DFT results

r2SCAN ΔSCF on r2SCAN+rVV10 geometries run on hydroxyl-terminated wurtzite ZnO(0001) with bridging OH at a surface density of 5.6 nm⁻², O atom (bonded to O and 2 Zn of the surface) of adsorbed atomic O, coverage 0.92 per nm² (remark: not checked against measurements; the slab has an unscreened polarization field; a bond of the surface opens; less sure, as electrons probably drifted into a level that the hole pulls down) finished: O 1s core-level shift with respect to O bound to 2 H atoms in gaseous H2O = -5.15 eV, O 1s final-state shift (screening part only) vs. O bonded to 2 H in H2O(g) = -3.94 eV